Computed values

| compound | space group | case | theory | remark | result | experimental value |
|---|---|---|---|---|---|---|
| magnesium and hafnium co-doped zinc blende Al₀.₆₇Sc₀.₃₃N, 8.33 at.% Mg and 8.33 at.% Hf on the cation sublattice | - | unstressed, disorder represented by a single Al₂₄Sc₁₆Hf₄Mg₄N₄₈ quasirandom cell | DFT-PBEsol | not checked against measurements | cell length a 4.606 Å | - |
| cubic CsAuCl₃ | - | - | DFT (r2SCAN) | without dispersion, so weakly bound layers or chains may lie too far apart | cell length a 5.143 Å | - |
| lutetium-doped Ga₀.₇₅Sc₀.₂₅N, rocksalt phase, doping level 4.17% of cation sites | - | unstressed, disorder represented by a single Ga₃₄Sc₁₂Lu₂N₄₈ quasirandom cell | DFT (r2SCAN) | not checked against measurements | cell length a 4.325 Å | - |
| perovskite (SrHfO₃)_8 containing 1 Hf-site Nb and 1 O-site N | - | lowest-energy config. found, stress = 0, SG P1, pseudocubic a ≤ b ≤ c | DFT-PBEsol | not checked against measurements | a-axis length 4.052 Å; lattice constant b 4.059 Å; c 4.088 Å; V/Z 67.23 Å^3; average M–X–M angle between connected octahedra 157.2 deg; max. cell-angle deviation from 90° 0.3 deg | - |
| polar orthorhombic (Pca2_1) HfO₂, La on 6.25% of cation sites, Ce on 3.12% of cation sites, compensating O vacancies on 1.56% of O sites | - | unstressed, disorder represented by a single Hf₂₉La₂CeO₆₃ quasirandom cell | hybrid DFT (HSE06) | not checked against measurements | cell length a 5.284 Å; b 5.074 Å; lattice parameter c 5.128 Å | - |
| polar orthorhombic (Pca21) HfO₂ with Al on 12.5% of the cation sites and compensating vacancies on 3.12% of the O sites, with the dopants filling adjacent cation planes in turn, normal to the polar phase's b axis | - | Hf₂₈Al₄O₆₂ periodic cell, no epitaxial constraint, relaxed lattice | DFT (r2SCAN) | not checked against measurements | cell length a 5.231 Å; b 4.971 Å; lattice parameter c 5.053 Å | - |
| polar o-ZrO₂ with 6.25% of the cations replaced by Ce | - | (001) thin film under -2% biaxial strain, one quasirandom Zr₃₀Ce₂O₆₄ supercell | DFT (r2SCAN) | not checked against measurements | cell length a 5.199 Å; b 4.997 Å; lattice parameter c 5.194 Å | - |
| CaPd₂As₂ | I4/mmm, #139 | - | DFT (r2SCAN) | - | cell length a 4.298 Å; c 10.241 Å | a = 4.299, c = 10.102 Å |